Calculated properties

FeIrCl6 (P-31c) was studied in r2SCAN+U+rVV10, where its Vzz at the Fe nucleus equals 0.52 ×10²¹ V/m², its iron electric field gradient (EFG) asymmetry parameter equals 0.00, its Vzz at the Cl nucleus equals -16.2 ×10²¹ V/m², its chlorine electric field gradient (EFG) asymmetry parameter equals 0.90, its magnitude of the Cl quadrupole coupling constant equals 31.9 MHz and its highest Cl NQR frequency equals 18.0 MHz.
Within r2SCAN, LaTi2Ni2 (I4/mmm) is found to have an occupation n_3d per Ni atom of 8.8 and an occupied Ni 3d band centre relative to EF of -2.64 eV.
BaAgCuBr5 (C2/c) was studied in r2SCAN+rVV10, where its shortest Cu–Br bond length equals 2.40 Å, its shortest Ag–Br bond length equals 2.58 Å and its shortest Ba–Br bond length equals 3.26 Å.
Fe2Rh4Ir3 (C2/m) was studied in r2SCAN, where its formation energy per atom equals -0.10 eV/atom.
Within r2SCAN, monoclinic europium(III) phosphate is found to have a shortest P–O bond length of 1.53 Å and a shortest Eu–O bond length of 2.41 Å.
LiCd2InS4 (Cm) was studied in r2SCAN, where its shortest Li–S bond length equals 2.41 Å, its shortest In–S bond length equals 2.43 Å and its shortest Cd–S bond length equals 2.49 Å.
Within r2SCAN+rVV10, Rb3Ti3P7S25 (P6_3) is found to have a me* (DOS) of 4.6 m0, a Nc at 300 K of 2.5e+20 per cm³, an energy of the next conduction band above the lowest one of 0.00 eV, a mh of 3.8 m0, a mh* (DOS) of 3.2 m0 and a VB effective density of states at 300 K of 1.5e+20 per cm³.
CoZr3S6 (R-3) was studied in HSE06, where its theoretical energy band gap equals 0.00 eV.
Y10OsAl3 (P6_3/mmc) was studied in r2SCAN, where its number of electrons outside the atoms per formula unit equals 0.89.
Within r2SCAN+rVV10, Sn2BiSb (R-3m) is found to have a density of states at the Fermi level with spin-orbit coupling of 0.45 per eV per atom.
Within r2SCAN, Hf2ZrNiRh2Al3 (Amm2) is found to have a modulus of rigidity of 63.0 GPa, an elastic modulus of 167 GPa, a Poisson's ratio of 0.33, a density of 8.89 g/cm^3, a bulk modulus of 162 GPa and an elastic anisotropy (universal index) of 1.6.
Cu3Au-type Pt3In was studied in r2SCAN, where its imaginary part of the interband dielectric function at 0.5 eV equals 19, its imaginary part of the interband dielectric function at 0.75 eV equals 31, its imaginary part of the interband dielectric function at 1 eV equals 31, its imaginary part of the interband dielectric function at 1.25 eV equals 22, its imaginary part of the interband dielectric function at 1.5 eV equals 27 and its imaginary part of the interband dielectric function at 2 eV equals 42.